Calculated properties

When GaSF (space group Pmn21) is calculated with r2SCAN+rVV10, the hole mass (along b) is 0.75 m_e, the hole mass (along c) is 3.4 m_e and the hole mass (along a) is 7.5 m_e.

We ran r²SCAN on Cu3TaSe3S (space group R3m) and found that its hole mass (in the ab plane) is 0.87 m_e and its hole mass (along c) is 0.95 m_e.

We ran r²SCAN on monoclinic AlH2P3O10 (space group P2_1/c) and found that its hole mass (along b) is 12 m_e and its hole mass (at 14° from the normal to the bc plane) is 32 m_e.

We ran r2SCAN+U on monoclinic SrCaCrNbO6 (space group Pc) and found that its hole mass (at 13° from a) is 11 m_e, its hole mass (along b) is 12 m_e and its hole mass (at 13° from the normal to the ab plane) is 15 m_e.

We ran r2SCAN+rVV10 on tetragonal RbPb2Br5 (space group I4/mcm) and found that its hole mass (in the ab plane) is 1.9 m_e and its hole mass (along c) is 3.2 m_e.

When monoclinic Li2SmHoTe4 (space group P2/m) is calculated with r2SCAN+rVV10, the hole mass (normal to the bc plane) is 0.26 m_e, the hole mass (along c) is 1.2 m_e and the hole mass (along b) is 1.3 m_e.

We ran r2SCAN+rVV10 on hannayite ((NH4)2Mg3(HPO4)4·8H2O) and found that its hole mass (at 13° from [11−1]) is 15 m_e and its hole mass (at 10° from [111]) is 27 m_e.

When orthorhombic zirconium dioxide (space group Pbca) is calculated with r²SCAN, the hole mass (along c) is 1.8 m_e, the hole mass (along b) is 2.0 m_e and the hole mass (along a) is 2.4 m_e.

When monoclinic K4Na2TeO6 (space group P2_1/c) is calculated with r²SCAN, the hole mass (at 2° from [10−1]) is 11 m_e, the hole mass (along b) is 12 m_e and the hole mass (at 4° from [101]) is 21 m_e.

We ran r2SCAN+U on monoclinic lithium cobalt arsenate (space group P2_1/m) and found that its hole mass (along b) is 4.5 m_e, its hole mass (at 6° from c) is 4.7 m_e and its hole mass (at 6° from the normal to the bc plane) is 43 m_e.

When orthorhombic MgZnHfO4 (space group Imma) is calculated with r²SCAN, the hole mass (along c) is 1.7 m_e, the hole mass (along a) is 1.8 m_e and the hole mass (along b) is 4.2 m_e.

When tetragonal calcium tellurate (space group I4_1/a) is calculated with r²SCAN, the hole mass (in the ab plane) is 4.8 m_e and the hole mass (along c) is 22 m_e.

We ran r2SCAN+U+rVV10 on CsKMnI4 (space group P21/m) and found that its hole mass (along b) is 0.64 m_e, its hole mass (normal to the bc plane) is 6.7 m_e and its hole mass (along c) is 12 m_e.

When orthorhombic Ag3At2Cl (space group Imm2) is calculated with r2SCAN+rVV10, the hole mass (along c) is 0.30 m_e, the hole mass (along b) is 0.84 m_e and the hole mass (along a) is 2.0 m_e.

When monoclinic Na3Y2US6 (space group C2/m) is calculated with r²SCAN, the hole mass (along b) is 11 m_e and the hole mass (along a) is 13 m_e.

When tetragonal Ag2MgSnSe4 (space group I-4) is calculated with r2SCAN+rVV10, the hole mass (in the ab plane) is 1.0 m_e and the hole mass (along c) is 0.48 m_e.